Calculated properties

Formula  Space group  Case  Theory  Remark  Hole mobility in the photodiode [cm²/(V s)]
Ruddlesden-Popper Ba2ZrO4  I4/mmm  wavelength: 193, thickness: 2000, diameter: 50, bias: 3, gap: HSE06, bands: semilocal, electron mobility: 16  AMSET (on r²SCAN's bands)  with an input set by hand  4.8
Al₆MgO₁₀  Cm  wavelength: 193, thickness: 2000, diameter: 80, bias: 5, gap: HSE06, bands: semilocal, hole mobility: 3.9  a device simulation on DFT inputs  with an input set by hand  3.9
Ca2HfO4  Pbca  wavelength: 193, thickness: 2000, diameter: 50, bias: 3, gap: HSE06, bands: semilocal, electron mobility: 50  AMSET (on r²SCAN's bands)  with an input set by hand  2.5